Computed values

r2SCAN predicts that the Al adatom on Al-terminated C15 Al2Lu(111) (ideal cut, lowest-energy termination) (remark: not checked against measurements; uses lower magnetic states in which it wasn't relaxed) has a Vineyard attempt frequency of 1.7 THz and a magnitude of the saddle's imaginary frequency of 1.7 THz.

r2SCAN gives the Ni vacancy on Al-terminated D513 Ni2Al3(0001) (bulk-truncated surface, most stable termination) (remark: not checked against measurements; this ideal face wouldn't be stable in equilibrium) a Vineyard attempt frequency of 220 THz and a magnitude of the saddle's imaginary frequency of 3.7 THz.

r2SCAN predicts that an adsorbed Al atom on Al/Ru-terminated Ru2Al3(110) (Os2Al3 structure) (surface reconstruction not considered) (remark: not checked against measurements; this ideal face wouldn't be stable in equilibrium; uses lower magnetic states in which it wasn't relaxed) has a Vineyard attempt frequency (along [-110]) of 7.1 THz and a magnitude of the saddle's imaginary frequency (along [-110]) of 1.9 THz.

r2SCAN gives the Si adatom on Si-terminated CsCl-type RuSi(210) (ideal cut, lowest-energy termination) (remark: not checked against measurements; this ideal face wouldn't be stable in equilibrium) a Vineyard attempt frequency (across [001]) of 62 THz and a magnitude of the saddle's imaginary frequency (across [001]) of 3.5 THz.

r2SCAN gives the Si-site vacancy at the Si-terminated surface of the CuAl2-type Ta2Si(211) slab (lowest-energy surface reconstruction found within the (1×1) cell) (remark: not checked against measurements; this form of the face wouldn't be stable in equilibrium) a Vineyard attempt frequency (across [-111]) of 41 THz and a magnitude of the saddle's imaginary frequency (across [-111]) of 2.5 THz.

r2SCAN gives the Al vacancy on Ca-terminated C15 Al2Ca(111) (top atoms shifted to the lowest form found in the cut's own cell) (remark: not checked against measurements; uses lower magnetic states in which it wasn't relaxed; this form of the face wouldn't be stable in equilibrium) a Vineyard attempt frequency of 1000 THz and a magnitude of the saddle's imaginary frequency of 4.1 THz.

r2SCAN gives the Rh vacancy on Rh/Si-terminated MnP-type RhSi(101) (top atoms shifted to the lowest form found in the cut's own cell) (remark: not checked against measurements; a lower path may exist) a Vineyard attempt frequency (across [010]) of 94 THz and a magnitude of the saddle's imaginary frequency (across [010]) of 2.3 THz.

r2SCAN gives the Al adatom on Al-terminated L12 Al3Zr(110) (bulk-truncated surface, most stable termination) (remark: not checked against measurements) a Vineyard attempt frequency (across [001]) of 9.2 THz and a magnitude of the saddle's imaginary frequency (across [001]) of 1.8 THz.

r2SCAN predicts that a Si vacancy defect (Vac(Si)) in Pd2Si [P-62m, No. 189] (remark: not checked against measurements; the vibrations may not be converged with the k-points; a lower path may exist; the crystal distorts easily, so it may depend on the cell; may be far off, as the crystal is nearly unstable) has a Vineyard attempt frequency (in the basal plane) of 0.79 THz.

r2SCAN predicts that the Ni adatom on Ni/Si-terminated MnP-type NiSi(010) (ideal cut) (remark: not checked against measurements; its lowest form is Si vacancy plus Si on Ni's site plus 2 × Ni adatom; this ideal face wouldn't be stable in equilibrium) has a Vineyard attempt frequency (along [100]) of 1.9 THz and a magnitude of the saddle's imaginary frequency (along [100]) of 2.5 THz.

r2SCAN predicts that the Al adatom on Al/Cu-terminated C2/m CuAl(100) (ideal cut, lowest-energy termination, cell with β = 125°) (remark: not checked against measurements; this ideal face wouldn't be stable in equilibrium) has a Vineyard attempt frequency (along [0-10]) of 4.4 THz and a magnitude of the saddle's imaginary frequency (along [0-10]) of 1.2 THz.

r2SCAN predicts that the Al surface vacancy on Al-terminated D0_22-Al3Nb(110) (bulk-truncated surface, most stable termination) (remark: not checked against measurements) has a Vineyard attempt frequency (along [-110]) of 7.5 THz and a magnitude of the saddle's imaginary frequency (along [-110]) of 3.9 THz.